Calculated properties

HSE06-D3(BJ)//r2SCAN+rVV10 with a CCSD(T) cluster correction gives the etch step (*O)3SiF + HF(g) → (*O)2SiF2 + *OH (HF breaking the Si-O back bond) on α-cristobalite SiO2(101) with a surface NH2 density of 4.9 nm⁻² (1.63 nm² cell) (remark: not checked against measurements; the surface is metastable, as it has a lower form) a pre-reaction adsorption energy (negative = favorable) of -0.62 eV and a ΔE_rxn from isolated reactants to product of 0.22 eV.